Calculated properties

With LDA, we obtain for Br3CdH3S (P1) a cell volume per atom of 20.7 Å³ per atom. With MS0, we obtain for GeN4Y2Zn (I-42m) a cell volume per atom of 14.7 Å³ per atom.